Calculated properties

a-In–Ga–Zn–O with cation ratio In:Ga:Zn = 1:3:6, Zn atom (neighbours O at 1.90, 1.94 and 2.08 Å; H at 1.72 Å; nearest metal In at 2.84 Å; 1.72 Å from the defect) at an O vacancy holding two H (charge 0; as two H on metals; the missing O was bonded to 1 In, 1 Ga and 1 Zn; nearest metals Ga at 2.2 Å, Zn at 2.2 Å, In at 2.3 Å, Zn at 3.3 Å and Zn at 3.5 Å); DFT-r2SCAN (remark: such values missed their lab check; a learned potential made the glass); quadrupole coupling C_Q of ⁶⁷Zn 24.3 MHz; field-gradient asymmetry η 0.63
amorphous Ga-Zn oxide (Ga:Zn = 1:5), Zn atom (bonded to 5 O; 2.52 Å from the defect) at interstitial H (charge +1; as a hydroxyl; nearest metals Zn at 2.3 Å, Zn at 2.4 Å, Zn at 2.5 Å, Zn at 2.7 Å and Zn at 2.7 Å); LAK on r2SCAN geometries (remark: such values missed their lab check; a learned potential made the glass; includes a lasting rearrangement of the glass; the sign means little, as η is near 1); quadrupole coupling C_Q of ⁶⁷Zn 7.7 MHz